formula  symmetry  system  theory  remark  formation energy [eV]
Mo1 Se8 Ti1 W2  Pmm2, no. 25  neutral point defect W(i), 24-atom host supercell, chemical potentials taken from the elemental phases  optB88-vdW  doubtful: it includes the strain energy of another functional's geometry  2.59
TaNb7P8  Amm2  neutral Nb vacancy (site 4 of 5), 32-atom cell, from the pure elements  r2SCAN  -  4.69
C2 Sc1 Ta1  Pmmn, no. 59  neutral point defect V(Sc), 32-atom host supercell, chemical potentials taken from the elemental phases  PET-OMAD-S (machine-learned potential)  -  7.52
Sb3 Te2  R-3m, no. 166  neutral point defect V(Te), supercell size: 65 atoms, chemical potential limit: Te-rich  r2SCAN  -  0.33
Cu1 Hg1 In1 Te3  Cm, no. 8  neutral point defect Te(i), 36-atom host supercell, chemical potentials taken from the elemental phases  rev-vdW-DF2  doubtful: it includes the strain energy of another functional's geometry  2.09
Al3 Ga3 In2 Sb8  P1, no. 1  neutral point defect Ga(In) (site 1 of 2), 32-atom host supercell, chemical potentials taken from the elemental phases  optB88-vdW  doubtful: it includes the strain energy of another functional's geometry  -0.24
Bi3 Se1 Te2  P-3m1, no. 164  neutral point defect V(Se), 36-atom host supercell, chemical potentials taken from the elemental phases  LDA  doubtful: it includes the strain energy of another functional's geometry  2.19
CaCu6Si2  P4/mmm  neutral Ca-on-Si antisite, 36-atom cell, from the pure elements  r2SCAN  doubtful  3.30
Al3 Co1 Ir1 Rh1  Pmm2, no. 25  neutral point defect V(Ir) (next to 8 Al, 2 Co and 4 Ir), 48-atom host supercell, chemical potentials taken from the elemental phases  r2SCAN  doubtful: it includes the strain energy of another functional's geometry  1.77
Cd1 Mg2 O3  Cc, no. 9  neutral point defect H(i), 36-atom host supercell, chemical potentials taken from the elemental phases  MS1  doubtful: it includes the strain energy of another functional's geometry  1.20
Co1 Ni2  Immm, no. 71  neutral point defect V(Co), supercell size: 27 atoms, chemical potential limit: Ni-rich  MACE-MPA-0 (machine-learned potential)  -  1.68
S1 Sb4 Te2  R-3m, no. 166  neutral point defect Sb(S), 28-atom host supercell, chemical potentials taken from the elemental phases  LDA  doubtful: it includes the strain energy of another functional's geometry  1.01
Mg4 S1 Te3  Pmm2, no. 25  neutral point defect V(S), 32-atom host supercell, chemical potentials taken from the elemental phases  MACE-MPA-0 (machine-learned potential)  -  4.33
Au4 In5 Sn3  Fmm2, no. 42  neutral point defect V(In) (site 1 of 3), 24-atom host supercell, chemical potentials taken from the elemental phases  r2SCAN  -  0.76
Pb2CdSn2S5  C2/m  neutral S interstitial, 30-atom cell, from the pure elements  TM  doubtful: it includes the strain energy of another functional's geometry  0.76
C1 Mg1 Ti2  R-3m, no. 166  neutral point defect V(Mg), 28-atom host supercell, chemical potentials taken from the elemental phases  mBEEF  doubtful: it includes the strain energy of another functional's geometry  1.55
As2 Hf1 Ni2  P-3m1, no. 164  neutral point defect V(As), 30-atom host supercell, chemical potentials taken from the elemental phases  OFR2  doubtful: it includes the strain energy of another functional's geometry  3.07
TiSn3S8  R-3m  neutral Ti interstitial, 24-atom cell, from the pure elements  MACE-MPA-0 (machine-learned potential)  doubtful: a label or description may not fit the structure that was computed  -2.92
Cd2 Hg2 S1 Te3  P3m1, no. 156  neutral point defect V(Hg) (next to 3 S and 1 Te), 32-atom host supercell, chemical potentials taken from the elemental phases  LDA  doubtful: it includes the strain energy of another functional's geometry  1.99
Ag1 Cu4 Gd1  F-43m, no. 216  neutral point defect V(Cu), 24-atom host supercell, chemical potentials taken from the elemental phases  HSE06  doubtful: it includes the strain energy of another functional's geometry  0.85
Au4 Mg4 Sr3  Immm, no. 71  neutral point defect Mg(Au) (8-fold site), 33-atom host supercell, chemical potentials taken from the elemental phases  r2SCAN  -  2.09
Ge1 Pt5  C2/m, no. 12  neutral point defect V(Pt) (next to 1 Ge and 11 Pt), supercell size: 36 atoms, chemical potential limit: Pt-rich  PBEsol  -  0.89
HfPd3Ga2  P-3m1  neutral Ga vacancy (next to 3 Ga, 3 Hf and 8 Pd), 36-atom cell, from the pure elements  r2SCAN  -  1.20
As1 I5 Pb4  P-1, no. 2  neutral point defect Pb(I) (site 1 of 3), 30-atom host supercell, chemical potentials taken from the elemental phases  LDA  doubtful: it includes the strain energy of another functional's geometry  3.18
Al4NAs3  C2  neutral N-on-As antisite (site 1 of 2), 48-atom cell, from the pure elements  r2SCAN  doubtful: it includes the strain energy of another functional's geometry  -1.46
O4 W1 Zr1  I4_1/amd, no. 141  neutral point defect Zr(i), 24-atom host supercell, chemical potentials taken from the elemental phases  r2SCAN+SOC  doubtful: it includes the strain energy of another functional's geometry  0.14
CaH12O6Cl2  P321  neutral Cl vacancy, 42-atom cell, from the pure elements  MACE-MPA-0+D3(BJ) (machine-learned potential)  -  2.32
Zr3S2Se4  -  neutral Se vacancy (site 2 of 2) in a sheet, 27-atom cell, from the pure elements  r2SCAN+rVV10  doubtful  3.23
C2 Ge1 In1 Ti4  P-6m2, no. 187  neutral point defect V(In), 32-atom host supercell, chemical potentials taken from the elemental phases  PBEsol  -  2.49
Pd1 Se6 Ta2  C2/m, no. 12  neutral point defect V(Se) (site 2 of 3), 27-atom host supercell, chemical potentials taken from the elemental phases  rVV10  -  2.01
Al1 As2 In5 Sb4  Pm, no. 6  neutral point defect Sb(In) (site 3 of 5), 24-atom host supercell, chemical potentials taken from the elemental phases  PET-OMat-S (machine-learned potential)  -  1.16
Ce1 Os1 Si3  I4mm, no. 107  neutral point defect V(Si) (5-fold site), 25-atom host supercell, chemical potentials taken from the elemental phases  r2SCAN  -  2.46